Computed values

Within PBEsol, hexagonal B4HfSc [P6/mmm] is found to have a resistivity times mean free path, ρλ (in the basal plane) of 11.47 10⁻¹⁶ Ω m², a resistivity times mean free path, ρλ (along c) of 12.78 10⁻¹⁶ Ω m², a Poisson's ratio (Hill average) of 0.123, a longitudinal speed of sound in a polycrystal of 8.407 km/s, a transverse speed of sound in a polycrystal of 5.511 km/s and an elastic Debye temperature of 840.5 K.
tetragonal HfMo2Nb [P4/mmm] was studied in PBEsol, where its resistivity times mean free path, ρλ (in the basal plane) equals 5.702 10⁻¹⁶ Ω m² and its resistivity times mean free path, ρλ (along c) equals 5.867 10⁻¹⁶ Ω m².
Within PBEsol, rhombohedral CdSnTe2 [R-3m] (in the unit cell of MgSnTe2) is found to have a resistivity times mean free path, ρλ (in the basal plane) of 27.86 10⁻¹⁶ Ω m² and a resistivity times mean free path, ρλ (along c) of 26.93 10⁻¹⁶ Ω m².
rhombohedral Cu2SbSn [R3m] (in the unit cell of Au2SnSb) was studied in r²SCAN (remark: doubtful: a control may not isolate what it is meant to, or may not be quite as described), where its resistivity times mean free path, ρλ (in the basal plane) equals 12.37 10⁻¹⁶ Ω m² and its resistivity times mean free path, ρλ (along c) equals 27.23 10⁻¹⁶ Ω m².